We ran r2SCAN+U on the (105) surface of copper magnesium oxide Cu$_2$MgO$_4$ (I4$_1$/amd, tetragonal) (remark: may be polar) and found that its surface energy is 1.0 J/m².
We ran r2SCAN+U on the nickel titanium oxide NiTi$_{11}$O$_{24}$ (P2, monoclinic) and found that its density is 4.42 g/cm³ and its energy above competing phases is 41 meV/atom.
We ran r²SCAN on Cs2HfTa3O9F3 (P213) and found that its shear modulus is 59 GPa and its Young's modulus is 147 GPa.
We ran r²SCAN on the yttrium germanide YGe (Pnma, orthorhombic) and found that its formation energy is -1.0 eV per atom.
We ran r2SCAN+rVV10 on K8Ag8Mg8HfSn7O32 (P1) and found that its calculated band gap is 2.0 eV.
When intermetallic Ta$_2$IrAl$_3$ (P6$_3$/mmc, hexagonal) is calculated with r²SCAN, the root-mean-square Fermi velocity is 3.46 10⁵ m/s, the plasma frequency along a is 2.86 eV, the plasma frequency along b is 2.86 eV and the plasma frequency along c is 3.96 eV.
When the scandium rhenium carbide ScReC$_2$ (R3m, rhombohedral) is calculated with r²SCAN, the formation energy is -0.4 eV per atom.
We ran r2SCAN+U on CaMnP4O12 (C2/c) and found that its volume is 13 Å³ per atom.
When the (01-12) surface of cobalt nickel silicide Co$_3$NiSi$_4$ (R3, rhombohedral) (ISPIN = 1) is calculated with r²SCAN, the surface energy is 1.7 J/m².
When the (11-21) surface of niobium manganese silicide NbMnSi (P-62m, hexagonal) is calculated with RPBE (remark: on the MnSi side of (11−21), nearest to Mn), the barrier to splitting gaseous N2 in RPBE is 0.17 eV.
We ran r²SCAN on WMnB (Pnma) and found that its volume is 11 Å³ per atom.
We ran r²SCAN on the magnesium aluminum oxide Mg$_{25}$Al$_2$O$_{28}$ (R-3m, rhombohedral) and found that its density is 3.59 g/cm³, its energy above competing phases is 16 meV/atom and its cohesive energy is 5.35 eV/atom.